Computed values

| formula | system | method | remark | result |
|---|---|---|---|---|
| hydroxylated wurtzite ZnO(10-10) (OH_t 3.0 nm⁻², OH_br 3.0 nm⁻², H2O 3.0 nm⁻²) | Cl atom (in ClH2Si; bonded to Si) of the adsorbed product of the step O-H* + SiH2Cl2 → O-SiH2Cl* + HCl, surface coverage 0.75 nm⁻² | r²SCAN on r²SCAN+rVV10 geometries | the product may have lower forms | ground-state Bader charge of Cl -0.77 e; QTAIM charge of Cl in the presence of the core hole, including the hole's charge 0.01 e; screening electrons gained by the adsorbate with the core hole (Bader count, which overstates charge transfer) 0.14 |
| bare bixbyite Y2O3(111) | Cl atom (bonded to 3 Y of the surface) of reacted HfCl4 (split into Cl3Hf (on O and Y) and Cl (on Y)), coverage 0.52 per nm² | r²SCAN on r²SCAN+rVV10 geometries | other products may be lower | ground-state Bader charge of Cl -0.80 e; QTAIM charge of Cl in the presence of the core hole, including the hole's charge 0.00 e; screening electrons gained by the adsorbate with the core hole (Bader count, which overstates charge transfer) 0.16 |
| am-InGaZnO4 with a surface OH concentration of 6.9 per nm² | Cl atom (in Cl2HOTi; bonded to Ti; one of 2 alike) of the adsorbed product of the step O-TiCl3* + H2O → O-TiCl2(OH)* + HCl (earlier: TiCl4 binds at O-H and loses Cl as HCl), surface coverage 0.86 nm⁻² | r²SCAN on r²SCAN+rVV10 geometries | one small patch, and a learned potential made the glass; the surface is metastable, as it has a lower form; the product may have lower forms | ground-state Bader charge of Cl -0.60 e; QTAIM charge of Cl in the presence of the core hole, including the hole's charge 0.09 e; screening electrons gained by the adsorbate with the core hole (Bader count, which overstates charge transfer) 0.26; range (max − min) of Cl 2p3/2 shifts over like atoms in the initial-state approximation 0.33 eV |
| α-cristobalite SiO2(101) with 4.9 single silanols per nm² | Cl atom (in ClH2NOV; bonded to V) of the adsorbed product of the step O-VOCl2* + NH3 → O-VOCl(NH2)* + HCl (earlier: VOCl3 binds at O-H and loses Cl as HCl), coverage 0.61 per nm² | r²SCAN on r²SCAN+rVV10 geometries | the product may have lower forms | ground-state Bader charge of Cl -0.51 e; QTAIM charge of Cl in the presence of the core hole, including the hole's charge 0.13 e; screening electrons gained by the adsorbate with the core hole (Bader count, which overstates charge transfer) 0.18 |
| bare C54-TiSi2(001) | Cl atom (in Cl4W; bonded to W, and to Ti of the surface; one of 4 alike) of reacted WCl5 (split into Cl4W (on Si and Ti) and Cl (on Ti)), coverage 0.64 per nm² | r²SCAN on r²SCAN+rVV10 geometries | the thin slab distorts; the surface is metastable, as it has a lower form; other products may be lower | ground-state Bader charge of Cl -0.64 e; QTAIM charge of Cl in the presence of the core hole, including the hole's charge -0.05 e; screening electrons gained by the adsorbate with the core hole (Bader count, which overstates charge transfer) 0.61; range (max − min) of Cl 2p3/2 shifts over like atoms in the initial-state approximation 0.33 eV |
| Ir(111), with a quarter layer of O in fcc hollows (2×2) | Cl atom (bonded to Ge; 2.1 Å above the adsorbate-free surface's top heavy atom; one of 2 alike) of intact adsorbed GeCl4, coverage 0.98 per nm² | r²SCAN on r²SCAN+rVV10 geometries | at best metastable, as a reacted form is lower | ground-state Bader charge of Cl -0.50 e; QTAIM charge of Cl in the presence of the core hole, including the hole's charge 0.07 e; screening electrons gained by the adsorbate with the core hole (Bader count, which overstates charge transfer) 0.62 |
| bare Rh(111) | Cl atom (in Cl3W; bonded to W, and to Rh of the surface) of the adsorbed product of the step WCl4* → WCl3* + Cl* (earlier: WCl5 dissociates at its bond to Cl), coverage 1.01 per nm² | r²SCAN on r²SCAN+rVV10 geometries | the product may have lower forms | ground-state Bader charge of Cl -0.48 e; QTAIM charge of Cl in the presence of the core hole, including the hole's charge -0.01 e; screening electrons gained by the adsorbate with the core hole (Bader count, which overstates charge transfer) 0.78 |
| hydroxyl-covered monoclinic HfO2(-111) with OH densities of 2.3 nm⁻² (terminal) and 2.3 nm⁻² (bridging) | Cl atom (bonded to Hf of the surface) of reacted PCl3 (split into Cl2P (on Hf and O) and Cl (on Hf)), surface coverage 0.76 nm⁻² | r²SCAN on r²SCAN+rVV10 geometries | other products may be lower | ground-state Bader charge of Cl -0.70 e; QTAIM charge of Cl in the presence of the core hole, including the hole's charge 0.05 e; screening electrons gained by the adsorbate with the core hole (Bader count, which overstates charge transfer) 0.23 |
| TiN(111), with a full layer of NH in the places of the next N | Cl atom (in Cl3Si; bonded to Si; accepting 2 H bonds from N; one of 3 alike) of the adsorbed product of the step N-H* + SiCl4 → N-SiCl3* + HCl, coverage 1.08 per nm² | r²SCAN on r²SCAN+rVV10 geometries | an idealized termination; the product may have lower forms | ground-state Bader charge of Cl -0.75 e; QTAIM charge of Cl in the presence of the core hole, including the hole's charge -0.09 e; screening electrons gained by the adsorbate with the core hole (Bader count, which overstates charge transfer) 0.52 |
| (010)-oriented β-Ga2O3 with a hydroxylated surface (terminal OH: 5.8 × 10¹⁴ cm⁻², bridging OH: 5.8 × 10¹⁴ cm⁻²) | Cl atom (in Cl3Ti; bonded to Ti; accepting an H bond from O) of the adsorbed product of the step O-H* + TiCl4 → O-TiCl3* + HCl, surface coverage 0.73 nm⁻² | r²SCAN on r²SCAN+rVV10 geometries | the product may have lower forms | ground-state Bader charge of Cl -0.62 e; QTAIM charge of Cl in the presence of the core hole, including the hole's charge 0.04 e; screening electrons gained by the adsorbate with the core hole (Bader count, which overstates charge transfer) 0.25 |
| bare Cu(100) | Cl atom (in Cl5Si2; bonded to Si, and to Cu of the surface; Cl-Si 2.09 Å, Cl-surface Cu 2.60 Å) of reacted Si2Cl6 (split into Cl5Si2 (on Cu) and Cl (on Cu)), coverage 0.99 per nm² | r²SCAN on r²SCAN+rVV10 geometries | other products may be lower | ground-state Bader charge of Cl -0.73 e; QTAIM charge of Cl in the presence of the core hole, including the hole's charge -0.09 e; screening electrons gained by the adsorbate with the core hole (Bader count, which overstates charge transfer) 0.53 |
| θ-TaN(0001), with a full layer of NH in the places of the next N | Cl atom (in Cl3H2NTa; bonded to Ta; accepting 2 H bonds from N; one of 3 alike) of the adsorbed product of the step N-TaCl4* + NH2 → N-TaCl3(NH2)* + Cl (earlier: TaCl5 binds at N-H and loses Cl as HCl), coverage 1.12 per nm² | r²SCAN on r²SCAN+rVV10 geometries | an idealized termination; the product may have lower forms | ground-state Bader charge of Cl -0.62 e; QTAIM charge of Cl in the presence of the core hole, including the hole's charge 0.02 e; screening electrons gained by the adsorbate with the core hole (Bader count, which overstates charge transfer) 0.65; range (max − min) of Cl 2p3/2 shifts over like atoms in the initial-state approximation 0.16 eV |
| CoSi2(111) without adsorbates, its outer trilayer consisting of one Co plane between two Si planes | Cl atom (bonded to Si and Co of the surface; one of 2 alike) of intact adsorbed SnCl4, surface coverage 0.91 nm⁻² | r²SCAN on r²SCAN+rVV10 geometries | partly dissociated, with a bond stretched by over 18%; at best metastable, as a reacted form is lower | ground-state Bader charge of Cl -0.66 e; QTAIM charge of Cl in the presence of the core hole, including the hole's charge -0.10 e; screening electrons gained by the adsorbate with the core hole (Bader count, which overstates charge transfer) 0.52 |
| 0.25 ML O(hcp)/Ru(0001)-(2×2) | Cl atom (bonded to Si; one of 2 alike) of intact adsorbed SiMeCl3, surface coverage 0.99 nm⁻² | r²SCAN on r²SCAN+rVV10 geometries | at best metastable, as a reacted form is lower | ground-state Bader charge of Cl -0.74 e; range (max − min) of Cl 2p3/2 shifts over like atoms in the initial-state approximation 0.07 eV |
| pristine InP (110) facet | Cl atom (in Cl3Si; bonded to Si; one of 3 alike) of reacted SiCl4 (split into Cl3Si (on P) and Cl (on In)), surface coverage 0.68 nm⁻² | r²SCAN on r²SCAN+rVV10 geometries | other products may be lower | ground-state Bader charge of Cl -0.74 e; QTAIM charge of Cl in the presence of the core hole, including the hole's charge -0.03 e; screening electrons gained by the adsorbate with the core hole (Bader count, which overstates charge transfer) 0.43; range (max − min) of Cl 2p3/2 shifts over like atoms in the initial-state approximation 0.39 eV |
| amorphous Ta2O5 with 4.7 OH per nm² | Cl atom (in Cl4Ta; bonded to Ta; accepting an H bond from O; one of 4 alike) of the adsorbed product of the step O-H* + TaCl5 → O-TaCl4* + HCl, coverage 0.79 per nm² | r²SCAN on r²SCAN+rVV10 geometries | one small patch, and a learned potential made the glass; the surface is metastable, as it has a lower form; the product may have lower forms | ground-state Bader charge of Cl -0.62 e; QTAIM charge of Cl in the presence of the core hole, including the hole's charge 0.06 e; screening electrons gained by the adsorbate with the core hole (Bader count, which overstates charge transfer) 0.15; range (max − min) of Cl 2p3/2 shifts over like atoms in the initial-state approximation 0.18 eV |